With r²SCAN+rVV10, we obtain for a Bi16O25(101) slab [No. 121] a surface energy σ of 0.42 J/m2.
With r2SCAN, we obtain for an Ag2MgGeS4(001) slab [No. 111] a surface energy σ of 0.35 J/m2.
Calculations on the (110) surface of Th3Al2C2 [I4/mmm] with r2SCAN yield a surface energy σ of 1.20 J/m2.
With r²SCAN+rVV10, we obtain for a ScI3(01-15) slab [No. 148] a surface energy σ of 0.23 J/m2.
With r2SCAN, we obtain for a PdP2(111) slab [No. 15] a surface energy σ of 1.31 J/m2.
With r2SCAN, we obtain for a SmCuP2(105) slab [No. 139] a surface energy σ of 1.00 J/m2.
With r2SCAN, we obtain for a CaAgBi(11-20) slab [No. 186] a surface energy σ of 0.70 J/m2.
Calculations on an ordered CdTe0.5Se0.5(100) slab [No. 115] with r²SCAN+rVV10 yield a surface energy σ of 0.41 J/m2.
With r2SCAN, we obtain for the (331) surface of Heusler Co2MnSi [Fm-3m] a surface energy σ of 2.65 J/m2.
With r2SCAN, we obtain for a Pd2Ag5Au2(1-22) slab [No. 2] a surface energy σ of 1.02 J/m2.
Calculations on a Ti2Ni3Zn(10-10) slab [No. 164] (treated as non-magnetic) with PBEsol yield a surface energy σ of 2.20 J/m2.
Calculations on a Cd3MnTe4(122) slab [No. 25] with r²SCAN+rVV10 yield a surface energy σ of 0.41 J/m2.